DFT results

adsorbate-free Mo(110), Ga atom (in CH3Ga; bonded to C, and to 4 Mo of the surface) of reacted GaMe3 (split into CH3Ga (on Mo) and 2 × CH3 (on Mo)), surface concentration Γ = 0.89 nm⁻² | PBEsol ΔSCF on r²SCAN+rVV10 geometries (remark: its lab check passed, but had no case like this; its calibration, in a metal, may not carry over; other products may be lower) | core-level Ga 2p3/2 binding energy (from the Fermi level, calibrated to one measured line) 1115.85 eV
adsorbate-free Ru(0001), Ga atom (in CH3Ga; bonded to C, and to 3 Ru of the surface) of reacted GaMe3 (split into CH3Ga (on Ru) and 2 × CH3 (on Ru)), surface concentration Γ = 0.99 nm⁻² | PBEsol ΔSCF on r²SCAN+rVV10 geometries (remark: its lab check passed, but had no case like this; its calibration, in a metal, may not carry over; other products may be lower) | core-level Ga 2p3/2 binding energy (from the Fermi level, calibrated to one measured line) 1116.07 eV
fluorinated β-Ga2O3(010), with 2.9 terminal F and 8.7 bridging F per nm² | HSE06 ΔSCF on r²SCAN+rVV10 geometries (remark: its lab check passed, but had no case like this; the surface is metastable, as it has a lower form; its calibration, in a metal, may not carry over) | core-level Ga 2p3/2 binding energy (interior line, about 5 Å deep, from the vacuum level, calibrated to one measured line) 1124.79 eV
amorphous InGaZnO4 with 6.9 OH per nm², surface Ga atom (bonded to 5 O; 4.4 Å below the adsorbate-free surface's top heavy atom) beside reacted SiMe3Cl (split into C3H9Si (on O) and Cl (on In)), coverage 0.86 per nm² | r²SCAN ΔSCF on r²SCAN+rVV10 geometries (remark: its lab check passed, but had no case like this; one small patch, and a learned potential made the glass; the surface is metastable, as it has a lower form; its calibration, in a metal, may not carry over; other products may be lower) | core-level Ga 2p3/2 binding energy (from the vacuum level of the adsorbate-free surface, calibrated to one measured line) 1122.03 eV
bare GaAs(110), surface Ga atom (bonded to 3 As, and to N of the adsorbate; 0.2 Å below the adsorbate-free surface's top heavy atom) beside intact adsorbed SiMe3(NMe2), coverage 0.74 per nm² | r²SCAN ΔSCF on r²SCAN+rVV10 geometries (remark: its lab check passed, but had no case like this; its calibration, in a metal, may not carry over) | core-level Ga 2p3/2 binding energy (from the vacuum level of the adsorbate-free surface, calibrated to one measured line) 1121.93 eV
clean GaN(10-10), surface Ga atom (bonded to 3 N, and to O of the adsorbate; level with the adsorbate-free surface's top heavy atom) beside the adsorbed product of the step MoO2Cl2 → MoO2Cl* + Cl*, surface concentration Γ = 1.01 nm⁻² | PBEsol ΔSCF on r²SCAN+rVV10 geometries (remark: its lab check passed, but had no case like this; its calibration, in a metal, may not carry over; the product may have lower forms) | core-level Ga 2p3/2 binding energy (from the vacuum level of the adsorbate-free surface, calibrated to one measured line) 1121.64 eV
a-SiO2 (4.1 Si-CH3/nm²), Ga atom (in C2H6Ga; bonded to 2 C, and to O of the surface) of reacted GaMe3 (split into C2H6Ga (on O) and CH3 (on Si)), surface concentration Γ = 0.69 nm⁻² | PBEsol ΔSCF on r²SCAN+rVV10 geometries (remark: its lab check passed, but had no case like this; one small patch, and a learned potential made the glass; its calibration, in a metal, may not carry over; other products may be lower) | core-level Ga 2p3/2 binding energy (from the vacuum level of the adsorbate-free surface, calibrated to one measured line) 1122.98 eV
hydroxylated (0001) surface of α-Al2O3 with a bridging OH density of 15.3 nm⁻², Ga atom (bonded to 3 F, and to O of the surface) of intact adsorbed GaF3, surface concentration Γ = 0.73 nm⁻² | PBEsol ΔSCF on r²SCAN+rVV10 geometries (remark: its lab check passed, but had no case like this; its calibration, in a metal, may not carry over) | core-level Ga 2p3/2 binding energy (from the vacuum level of the adsorbate-free surface, calibrated to one measured line) 1122.87 eV